Simulation summary

[PBE] Co3Ge2 (space group P-6m2, no. 187): N(E) within ~0.2 eV of E_F = 0.857 states/eV per atom, spin polarization near the Fermi level = -27.08 %, largest local magnetic moment (spin contribution) = 0.847 μB
[MS2] Si7C (space group P-43m, no. 215), -4.5% biaxial strain in (001), no Poisson relaxation: N(E) within ~0.2 eV of E_F = 0.033 states/eV per atom, elastic strain energy = 68.86 meV atom⁻¹, average in-plane stress (tensile positive) = -15.21 GPa
[PBE+D3] Pb3GeSn2 (space group Imm2, no. 44), shear strain of +3% between the [100] and [010] directions: N(E) within ~0.2 eV of E_F = 0.214 states/eV per atom, elastic strain energy = 1.107 meV atom⁻¹, shear stress component = 0.311 GPa
[r2SCAN] Ta2WMo2 (space group I4mm): N(E) within ~0.2 eV of E_F = 0.484 states/eV per atom
[PBE] ordered Hf0.5Ti0.5N (space group P4/mmm, no. 123), shear strain of +3.6% between the [100] and [001] directions: N(E) within ~0.2 eV of E_F = 0.416 states/eV per atom, mean Fermi speed = 7.211 10⁵ m/s, elastic strain energy = 5.916 meV atom⁻¹, shear stress component = 4.838 GPa
[r2SCAN] CoCu2Ag (space group P-6m2, no. 187): N(E) within ~0.2 eV of E_F = 0.532 states/eV per atom, mean Fermi speed = 5.401 10⁵ m/s, spin polarization near the Fermi level = -42.59 %, largest local magnetic moment (spin contribution) = 1.947 μB
[PBEsol] hcp Cd (space group P63/mmc, no. 194), pressure: 2 GPa: N(E) within ~0.2 eV of E_F = 0.214 states/eV per atom, mean Fermi speed = 13.64 10⁵ m/s
[PBEsol] In3Au (space group P4/mmm, no. 123): N(E) within ~0.2 eV of E_F = 0.418 states/eV per atom, mean Fermi speed = 9.698 10⁵ m/s
[LDA] CuInNi (space group I4mm, no. 107), pressure: 3 GPa: N(E) within ~0.2 eV of E_F = 0.476 states/eV per atom, mean Fermi speed = 7.013 10⁵ m/s
[r2SCAN] PtPdSi (space group F-43m): N(E) within ~0.2 eV of E_F = 0.441 states/eV per atom, mean Fermi speed = 6.802 10⁵ m/s
[LDA] NiAs-type BiPt: N(E) within ~0.2 eV of E_F = 0.457 states/eV per atom, mean Fermi speed = 9.004 10⁵ m/s
[PBE] ordered Zr0.5Ti0.5Si (space group Pmn21, no. 31), -1.5% (001) biaxial strain: N(E) within ~0.2 eV of E_F = 0.308 states/eV per atom, elastic strain energy = 7.691 meV atom⁻¹, average in-plane stress (tensile positive) = -4.950 GPa